DFT results

Calculations on trigonal MoWNi [P3m1] (fixed MoCoNi cell) with DFT-PBEsol yield a N(E) within ~0.2 eV of E_F of 0.832 states/eV per atom, an average Fermi velocity of 4.205 10⁵ m/s, an orientationally averaged unscreened plasma frequency of 7.057 eV, a free-carrier plasma energy in the ab plane of 8.207 eV, an intraband plasma energy for polarisation parallel to the c axis of 3.835 eV and an orientationally averaged ρλ figure of merit of 6.029 10⁻¹⁶ Ω m².
Calculations on rhombohedral W₄Mo [R-3m] (ε_biax = +2% in the (0001) plane, all other strains zero) with DFT-PBE yield a N(E) within ~0.2 eV of E_F of 0.468 states/eV per atom.
With LAK, we obtain for orthorhombic KScTi₂O₆ [Pmm2] (remark: doubtful) an electron band mass of 1.54 m_0.
With HSEsol, we obtain for trigonal YCu₂GaO₄ [P-3m1] (fixed ScCu₂GaO₄ cell) a computed direct band gap of 3.569 eV.
With DFT-r2SCAN, we obtain for tetragonal hafnium zirconate [P4/mmm] an ε_s of 37.3. As measured, Hf0.5Zr0.5O2 (alloy) has a static permittivity of 61 (10 nm film, 1 kHz, zero bias, oxygen-deficient (0.1 s ozone dose), mixed orthorhombic/tetragonal, small-signal capacitance).
With DFT-r2SCAN, we obtain for monoclinic Pt₃TeSSe₄ [Cm] (P = 2 GPa) a N(E) within ~0.2 eV of E_F of 0.171 states/eV per atom.
With PBE+U, we obtain for monoclinic SbReVO₆ [P2₁] a magnetic moment per atom of 0.28 μ_B/atom.
With PET-OMat-S (machine-learned potential), we obtain for tetragonal CaCdO₂ [P4/mmm] a volume per atom of 13.9 Å³/atom.
With DFT-PBEsol, we obtain for akimotoite (magnesium metasilicate) [R-3] (-1% [0001] uniaxial strain) an E(ε) − E(0) of 0.899 meV atom⁻¹ and a σ_uniaxial (tensile > 0) of -3.319 GPa.
Calculations on rhombohedral Fe₃Co₃S₈ [R-3m] (ε_biax = +3% in the (0001) plane, all other strains zero) with DFT-PBE (remark: doubtful) yield an avg. NN distance r_NN of 2.208 Å, a shortest S–X distance (X in the first shell) of 2.149 Å and a first-shell S bond distance (max.) of 2.345 Å.
Calculations on orthorhombic Hf₃CoRu₂B₃ [Amm2] (biaxial ε_∥ = -1%, (100) plane) with DFT-PBEsol yield a unit-cell parameter a of 3.219 Å, a lattice constant b of 10.96 Å, a lattice parameter c of 6.204 Å, a mass density of 12.58 g/cm³, an avg. NN distance r_NN of 2.335 Å and a shortest Hf–X distance (X in the first shell) of 2.472 Å.
With rigid-ion Morse (force field), we obtain for ilmenite-type zinc metasilicate [R-3] an energy difference ΔE with respect to the C2/m phase of -30.39 meV atom⁻¹.
With PBE+D3(BJ), we obtain for cubic zinc(II) selenide a computed band-gap energy of 1.34 eV. Experimentally, it has a band gap of 2.67 eV (cubic, 300 K).
With Stillinger-Weber (force field), we obtain for orthorhombic CdZn₃S₂Te₂ [Cmm2] (+1.5% strain along the [001] axis, no transverse cell relaxation) an E(ε) − E(0) of 1.720 meV atom⁻¹ and a σ_uniaxial (tensile > 0) of 1.432 GPa.
With DFT-PBE, we obtain for tetragonal WCo₂Al [P4/mmm] a N(E) within ~0.2 eV of E_F of 0.476 states/eV per atom, an average Fermi velocity of 3.874 10⁵ m/s, a G_Hill of 138.6 GPa, an aggregate Young's modulus Y (VRH) of 345.7 GPa, a C11 of 446.1 GPa and a C12 of 103.5 GPa.
Calculations on BaSr2O3 [P-3m1] (-2% uniaxial strain along [0001]) with RPBE yield a min. optical phonon freq. at Γ (imag. as negative) of 67.81 cm⁻¹.